DFT results

HSE06 ΔSCF on r2SCAN+rVV10 geometries predicts that an N atom (in a molecule with no bond to the surface; bonded to H, C and Si; one of 2 alike) of intact adsorbed SiH2(NHtBu)2 on β-Si3N4 (0001) facet functionalized with NH2 at 6.0/nm² and NH at 6.0/nm² (coverage 0.67 per nm²) (remark: not checked against measurements) has a core-level N 1s binding-energy shift (relative to N bonded to H, C and Si in gaseous SiH2(NHtBu)2) of -1.36 eV.
r2SCAN ΔSCF on r2SCAN+rVV10 geometries gives an N atom (in F2HN, which has no bond to the surface; bonded to H and 2 F; donating an H bond to F) of reacted NF3 (split into F2HN (with H from the slab, with no bond to the surface) and F (on Si)) on H–Si(110) (one Si–H bond per top-layer atom) (coverage 0.80 per nm²) (remark: not checked against measurements; other products may be lower; less sure, as electrons probably drifted into a level that the hole pulls down; a charge-transfer final state, so the main line may lie higher) a N 1s binding energy shift relative to N bonded to 3 F in gas-phase NF3 of -6.07 eV and a screening term in ΔE_B(N 1s) relative to N bound to 3 F in NF3(g) of -2.60 eV.
PBEsol ΔSCF on r2SCAN+rVV10 geometries gives an N atom (in C9H17N2Zr; bonded to 2 C and Zr, and to Hf of the surface; one of 2 alike) of the adsorbed product of the step ZrCp(NMe2)3 → Zr(C5H5)(NMe2)2* + NMe2* on HfO2(-111) (monoclinic, clean surface) (coverage 0.76 per nm²) (remark: not checked against measurements; the product may have lower forms) a nitrogen 1s core-level binding-energy shift relative to gas-phase CpZr(NMe2)3 N bonded to 2 C and Zr, averaged over 3 atoms of 0.67 eV.
PBEsol ΔSCF on r2SCAN+rVV10 geometries predicts that an N atom (bonded to H, C and Si; accepting an H bond from O, donating an H bond to O) of intact adsorbed SiH2(NHtBu)2 on dehydrated a-SiO2 surface carrying free OH groups (1.4 per nm²) alongside strained, exposed Si atoms (coverage 0.69 per nm²) (remark: not checked against measurements; one small patch, and a learned potential made the glass; the surface is metastable, as it has a lower form) has a core-level N 1s binding-energy shift (relative to N bonded to H, C and Si in gaseous SiH2(NHtBu)2) of 1.15 eV.
RPBE ΔSCF on r2SCAN+rVV10 geometries predicts that an N atom (in C8H24N4Ta; bonded to 2 C and Ta, and to Ru of the surface; N-C 1.46 Å, N-Ta 2.32 Å, N-surface Ru 2.15 Å) of reacted Ta(NMe2)5 (split into C8H24N4Ta (on Ru) and C2H6N (on Ru)) on bare Ru(0001) (coverage 0.99 per nm²) (remark: not checked against measurements; other products may be lower) has a core-level N 1s binding-energy shift (relative to N bonded to 2 C and Ta in gaseous Ta(NMe2)5, a mean over 5 such atoms, after adding the adsorbate-free surface's work function) of 0.56 eV.
PBEsol ΔSCF on HSE06 geometries gives an N atom (bonded to 1 Al at 1.90 Å and 3 Ga at 1.95 to 2.00 Å; 3.1 Å from the defect's centre; 6.1 Å into the Al0.25Ga0.75N from the interface at the Ga face (0001) of GaN) at an N vacancy (charge 0; spin moment 1 μB; 6.1 Å into the Al0.25Ga0.75N from the interface at the Ga face (0001) of GaN) in a stack of pseudomorphic Al0.25Ga0.75N on GaN(0001) (remark: atoms' shifts narrowly missed their lab check; one small model of the interface; the alloy is an ordered stand-in; the mean of any spin-split line) a defect-induced shift in the N 1s binding energy of the same atom of -0.01 eV.
HSE06 ΔSCF on r2SCAN+rVV10 geometries predicts that an N atom (in C3H10AlN2O; bonded to 2 H and N; accepting 2 H bonds from N) of the adsorbed product of the step N-AlMe(OiPr)* + N2H4 → N-Al(OiPr)(NHNH2)* + CH4 (earlier: AlMe2(OiPr) monomer binds at N-H and loses Me as CH4) on AlN(10-10) with one NH2 on each surface Al atom and one H on each surface N atom (coverage 1.08 per nm²) (remark: not checked against measurements; the product may have lower forms) has a chemical shift ΔE_b of the nitrogen 1s binding energy relative to nitrogen bonded to 2 hydrogen atoms and to nitrogen in N2H4 vapour of -1.55 eV.
HSE06 ΔSCF on r2SCAN+rVV10 geometries gives an N atom (bonded to 2 H and C, and to Ta of the surface) of intact adsorbed aniline on amorphous Ta2O5 with 4.7 OH per nm² (coverage 0.79 per nm²) (remark: not checked against measurements; one small patch, and a learned potential made the glass; the surface is metastable, as it has a lower form) a ΔE_B(N 1s) relative to N bound to 2 H and C in aniline vapor of -0.35 eV.
HSE06 ΔSCF on r2SCAN+rVV10 geometries gives an N atom (in C12H33HfN4; bonded to H, 2 C and Hf; donating an H bond to O) of reacted Hf(NEtMe)4 (turned into C12H33HfN4 (with H from the slab, on O)) on hydroxylated (111) surface of bixbyite-type In2O3 with a bridging OH coverage of 3.4 nm⁻² (coverage 0.56 per nm²) (remark: not checked against measurements; other products may be lower) an E_B(N 1s) − E_B(N 1s of N bonded to 2 C and one Hf in gaseous TEMAH) of 1.34 eV.
PBEsol ΔSCF on r2SCAN+rVV10 geometries gives an N atom (bonded to 2 C, and to Cu of the surface) of intact adsorbed pyridine on clean (111) surface of Cu2O (coverage 0.81 per nm²) (remark: not checked against measurements; another termination may be more stable; the surface is metastable, as it has a lower form; includes a rearrangement of the slab; less sure, as electrons probably drifted into a level that the hole pulls down) a N 1s XPS binding-energy shift relative to N bonded to 2 C in gas-phase py of 0.83 eV.
HSE06 ΔSCF on r2SCAN geometries gives Ge on Y's site next to N on O's site in cubic Y2O3 (Ia-3) (charge 0, on the Y site with 6 O at 2.25 to 2.33 Å, atom: N with 1 Ge at 1.83 Å and 3 Y at 2.39 to 2.45 Å, part of the defect) (remark: such values missed their lab check) a N 1s binding energy minus that of nitrogen substituting for oxygen in charge state -1 of 1.59 eV.
r2SCAN ΔSCF on r2SCAN+rVV10 geometries gives an N atom (bonded to 2 C and Zr, and to Zr of the surface; one of 2 alike) of intact adsorbed Zr(NMe2)4 on ZrO2(-111) (monoclinic, clean surface) (coverage 0.75 per nm²) (remark: not checked against measurements; at best metastable, as a reacted form is lower) a N 1s CLS (reference: N coordinated to 2 C and 1 Zr in a free Zr(NMe2)4 molecule) of -0.22 eV, a ΔE_initial(N 1s) relative to N bonded to 2 C and Zr in Zr(NMe₂)₄(g) of 0.82 eV and a ΔE_FS, final-state part of the N 1s CLS referenced to N bound to 2 C and Zr in gaseous Zr(N(CH3)2)4 of -1.04 eV.